1. Ti + Ge system (two neutral atoms in free space), head-on approach along the lowest potential curve found, at the stated c.m. energy: scalar-relativistic ωB97M-V (remark: not checked against measurements) minimum approach distance at an energy of 1 eV 1.863 Å, minimum approach distance at an energy of 3 eV 1.724 Å, minimum approach distance at an energy of 10 eV 1.517 Å, minimum approach distance at an energy of 30 eV 1.276 Å, minimum approach distance at an energy of 100 eV 1.005 Å, minimum approach distance at an energy of 300 eV 0.758 Å
2. one adsorbed S atom on an Pt(111) substrate: r²SCAN+rVV10 (remark: the program warned about an electronic state) nearest Pt neighbor distance in the transition-state geometry of the most favorable hop 2.21 Å, perpendicular height at the transition state for the most favourable hop, referenced to the clean surface's highest atom 1.60 Å, q_Bader at the saddle point of the easiest hop -0.11 e, magnitude of the adatom's Hirshfeld spin moment at the transition state of the lowest-barrier hop 0.00 μ_B
3. gaseous [(CuCl)2]⁺, doublet, cation of: copper monochloride dimer: ωB97X-D3(BJ) Hirshfeld charge per Cu atom 0.63 e, Hirshfeld charge per Cl atom -0.13 e, per-atom Cu Hirshfeld spin population 0.30, per-atom Cl Hirshfeld spin population 0.20
4. H at an interstitial site in amorphous In-Zn oxide (In:Zn = 2:1 at. ratio), Fermi energy at EC, chemical potential set by ½H2: HSE06 (relaxed in HSE06) (remark: a learned potential made the glass; not checked against measurements; some of its traps are shallow in r2SCAN, and may ionise in a larger cell) site-to-site variation (standard deviation) of ΔHf for the defect with charge -1 0.56 eV, std. dev. of ΔEf among defect sites (charge state -1, only hydride sites kept at -1) 0.39 eV
5. gaseous SiF3(OPh), name: trifluoro(phenoxy)silane: ωB97X-D3(BJ) ZPE correction 2.892 eV
6. the gas-phase insertion B(CH3)3 + SiH2 → CH3B(CH3)SiH2CH3: ωB97X-D3(BJ) boron–carbon distance across the broken bond in the product 3.28 Å, residual B···C Mayer bond order in the product after cleavage of that bond 0.00, d(B–Si) of the new bond in the product 2.03 Å, Mayer bond order (MBO) of the newly formed B–Si bond in the product 0.97, d(Si–C) of the new bond in the product 1.88 Å, Mayer bond order (MBO) of the newly formed Si–C bond in the product 1.11
7. gas-phase dissociative electron attachment e⁻ + Ti(NMe2)2(OH)2 → Ti(NMe2)2(OH) + OH⁻: ωB97M-V//ωB97X-D3(BJ) (remark: not checked against measurements) reaction threshold energy from thermochemistry at 0 K 2.97 eV
8. wurtzite beryllium oxide in No. 186, Zn_{Be}: DFT-r2SCAN QTAIM charge of the Zn atom with the defect in the 0 charge state 1.30 e, QTAIM charge of the Zn atom with the defect in the -2 charge state 0.08 e
9. N vacancy near the interface of pseudomorphic Al0.25Ga0.75N on GaN(0001), distance from interface 1 1.6 Å, within GaN, (0001) Ga-face in contact with Al0.25Ga0.75N: HISS (remark: one site in one model; a metastable level in HSE06; the same calculation in HSE06 missed its lab check) thermodynamic charge transition level ε(+3/+2) referenced to the GaN valence band maximum 0.92 eV, thermodynamic charge transition level ε(+2/+1) referenced to the GaN valence band maximum 0.86 eV
10. reaction Ru(CH3C(O)CHC(CH2)O)(acac)2* → Ru(acac)2* + CH3C(O)CHC(CH2)O* on Ru(0001), acac: acetylacetonate: harmonic transition-state theory on rev-vdW-DF2 (remark: this method missed its lab check on barriers; close to its periodic image, so may depend on the cell's size; the barrier may be too low, as DFT didn't follow the whole path) log10(k1/s⁻¹), forward step, T = 200 °C 7.0, log10(k1/s⁻¹), forward step, T = 300 °C 8.1, log10(k1/s⁻¹), forward step, T = 400 °C 8.9, log10 of the reverse reaction rate per site in s⁻¹ at unit coverages and 300 °C 4.4
11. Si3N4 glass, one Kr atom: PBE0-D3(BJ) on r²SCAN+rVV10 geometries (remark: not checked against measurements; a learned potential made the glass) median over 5 cells of the minimum solution energy (relative to the free gas, negative if bound) 1.61 eV
12. InGaZnO4 in the amorphous phase, O atom (bonded to 2 In and 1 Ga; 3.57 Å from the defect) at interstitial H (charge -1; as H on metal; nearest metals Zn at 1.6 Å, Ga at 1.8 Å, Ga at 2.7 Å, In at 3.1 Å and Ga at 3.3 Å): DFT-r2SCAN (remark: such values missed their lab check; a learned potential made the glass; usually not the lowest form at this charge) ¹⁷O quadrupole coupling constant (C_Q) 4.55 MHz, quadrupole asymmetry parameter η 0.18